First-principles data

When a surface Si atom (bonded to 3 O, and to S of the adsorbate; 1.0 Å below the adsorbate-free surface's top heavy atom) beside reacted EtSH (split into C2H5S (on Si) and H (on O)) on dried amorphous SiO₂ surface with strained, exposed Si and a free OH density of 1.4 nm⁻² (surface concentration Γ = 0.69 nm⁻²) is calculated with r2SCAN+rVV10 (remark: one small patch, and a learned potential made the glass; the surface is metastable, as it has a lower form; other products may be lower), the smallest bond length d(Si–O) is 1.64 Å, the d_max(Si–O) is 1.65 Å and the substrate–adsorbate bond distance d(Si–S) is 2.14 Å.